Calculated properties

| Compound | Space group | Case | Method | Remark | Result |
|---|---|---|---|---|---|
| NbAg | Cmmm | - | DFT-PBEsol | - | N(E) within ~0.2 eV of EF 0.752 states/eV per atom; mean Fermi speed 5.454 10⁵ m/s; Hill shear modulus 45.73 GPa; polycrystalline Young's modulus (Hill) 125.0 GPa |
| WTiCV | R3m | - | DFT-PBE | - | N(E) within ~0.2 eV of EF 0.777 states/eV per atom; mean Fermi speed 2.299 10⁵ m/s |
| MoTaTe4 | P-6m2 | - | optB88-vdW | - | N(E) within ~0.2 eV of EF 0.490 states/eV per atom |
| Fe3CoB2 | Fmm2 | +0.8% axial strain in the [010] direction | DFT-PBE | - | N(E) within ~0.2 eV of EF 0.746 states/eV per atom; spin polarisation in the vicinity of the Fermi level -17.96 %; maximum local spin moment 1.958 Bohr magnetons; E_strain 0.715 meV atom⁻¹; uniaxial stress σ (positive in tension) 2.789 GPa |
| Y2RhZn | P4/mmm | - | DFT-PBE | doubtful | N(E) within ~0.2 eV of EF 0.720 states/eV per atom; mean Fermi speed 4.121 10⁵ m/s |
| Ti4Mo2AlSn | R-3m | - | DFT-r2SCAN | - | N(E) within ~0.2 eV of EF 0.475 states/eV per atom |
| HfNb2TaC4 | R3m | fixed HfNb2VC4 cell | LDA (VWN) | - | N(E) within ~0.2 eV of EF 0.296 states/eV per atom |
| RbNaCuBr4 | I-4m2 | - | DFT (LDA) | - | N(E) within ~0.2 eV of EF 0.437 states/eV per atom; maximum local spin moment 0.000 Bohr magnetons |
| rocksalt zirconium mononitride | Fm-3m | - | vdW-DF2 | - | N(E) within ~0.2 eV of EF 0.372 states/eV per atom; mean Fermi speed 9.364 10⁵ m/s |
| Au3Cu3Sn2 | Amm2 | - | DFT-PBE | - | N(E) within ~0.2 eV of EF 0.265 states/eV per atom |
| zincblende iron mononitride | F-43m | (001)-plane biaxial strain: -1.2% | DFT-r2SCAN | - | N(E) within ~0.2 eV of EF 0.551 states/eV per atom; mean Fermi speed 4.050 10⁵ m/s; E_strain 2.575 meV atom⁻¹; average in-plane normal stress (+ tensile, − compressive) -3.469 GPa |
| Ti2PtNiSi4 | Pm | +1.6% equibiaxial strain in (001), other strain components zero | PW91 | - | N(E) within ~0.2 eV of EF 0.403 states/eV per atom |